First-principles data

Task: estimate the GGA-PBEsol result for WMnSi2 (Amm2, orthorhombic).
Answer: density of states within about 0.4 eV of the Fermi energy 0.703 states/eV per atom

Q: What does SCAN give for NiPdSi2 (Pmn2_1, orthorhombic)?
A: The density of states within about 0.4 eV of the Fermi energy is 0.274 states/eV per atom.

Q: What does r²SCAN give for SnPbZrRuO6 (R3m) (1 + 1 superlattice)?
A: The density of states within about 0.4 eV of the Fermi energy is 0.251 states/eV per atom, the spin polarisation of the electronic states near the Fermi level is -96.54 % and the largest local magnetic moment (spin contribution) is 1.460 Bohr magnetons.

Task: estimate the WC result for WGe2 (I4/mmm, tetragonal).
Answer: density of states within about 0.4 eV of the Fermi energy 0.293 states/eV per atom